Computed values

rev-vdW-DF2//r2SCAN+rVV10 predicts that the reaction O-Si(OEt)3* + H2O → O-Si(OH)(OEt)2* + EtOH (co-reactant's ligand exchange; following O-H* + Si(OEt)4 → O-Si(OEt)3* + EtOH; the grafted Si is bonded to one O of the surface) on α-cristobalite SiO₂(101) terminated by 4.9 non-geminal single silanol groups per nm² (1.63 nm² cell) (remark: not checked against measurements) has an E_ads before reaction (negative = bound) of -0.70 eV, a reaction energy with both reactants and products at infinite separation of 0.29 eV, a reaction energy ΔE, separated reactants → separated products, at the most favorable site found of 0.13 eV, a ΔE_rxn from the separated reactants to the adsorbed products, prior to desorption of 0.01 eV and a desorption energy of the gaseous product of 0.28 eV.